| Crystal | Space group | System | Functional | Remark | top zone-centre optical mode [cm^-1] |
|---|---|---|---|---|---|
| In2BNP2 | Cm | [001] axis strained uniaxially by -1.5% | MACE-MPA-0 (machine-learned potential) | without LO-TO splitting | 656 |